Calculated properties

At the r²SCAN level, the (100) surface of BaNi2P4 in Fddd (no spin) shows a surface energy of 0.7 J/m².
At the r²SCAN level, a (3 1 -2) slab of calcium tin sulfide (Ca4SnS5) in C2/m, No. 12 shows a surface energy of 0.4 J/m².